- orthorhombic CdMg2S2Se (Cmc21), (100) facet, 18.5 Å slab: r2SCAN calculated minimum vertical band gap 3.069 eV
- rhombohedral ordered AlP0.4As0.4Sb0.2 (R3m), (11-20) facet, 8.0 Å slab: HSE12 calculated minimum vertical band gap 2.061 eV
- hexagonal MgPbSSe (P-6m2), (11-20) facet, 8.0 Å slab: LDA calculated minimum vertical band gap 1.595 eV
- rhombohedral As2Cs5Cu (R-3m), (10-10) facet, 5.3 Å slab: PBEsol (remark: doubtful: the gap is so narrow that the bands may be crossed or inverted) calculated minimum vertical band gap 0.135 eV